DFT results

Calculations on La(Zr)-La(Zr) in zircon (ZrSiO4) with HSE06 yield a metastable acceptor level (0/−1) above Ev of 0.87 eV, a metastable acceptor level (0/−1) below Ec of 5.59 eV, a metastable double acceptor level (−1/−2) above Ev of 0.78 eV and a metastable double acceptor level (−1/−2) below Ec of 5.68 eV. With HSE06, we obtain for Mg on Al's site next to a vacancy of Al in rhombohedral LaAlO3 (space group R-3c) (remark: the host may rearrange around Mg_Al–v_Al(0); a level of Mg_Al–v_Al may be missing) a metastable donor level (+1/0) above Ev of 0.06 eV, a metastable donor level (+1/0) below Ec of 5.40 eV, a metastable acceptor level (0/−1) above Ev of 1.41 eV and a metastable acceptor level (0/−1) below Ec of 4.06 eV.